Computed values

complex of one oxygen vacancy and 2 hydrogen atoms near the a-Al2O3/a-InGaZn4O7 interface, depth in a-Al2O3 = 0.1 Å, relative to interface 1 | HISS (remark: one site in one model; the passivant doesn't stay bonded at the defect; the same calculation in HSE06 missed its lab check) | transition level above valence band of amorphous InGaZn4O7 (+4/+2): 2.23 eV
O interstitial near the amorphous HfO2/amorphous InGaZn4O7 interface, 2.8 Å into the amorphous InGaZn4O7 from interface 1, bonded to 1 In + 1 O + 1 Zn at charge +1, bonded to 1 Ga + 3 Zn at charge -2 | TASK (remark: one site in one model; the glass itself may hold the carrier; its depth differs with its charge; the same calculation in HSE06 missed its lab check) | transition level above valence band of amorphous InGaZn4O7 (0/-2): 0.70 eV